crystal	symmetry	functional	total magnetic moment per atom [Bohr magnetons per atom]
Hf$_3$ZrV$_8$	P3m1	DFT-r2SCAN	0.3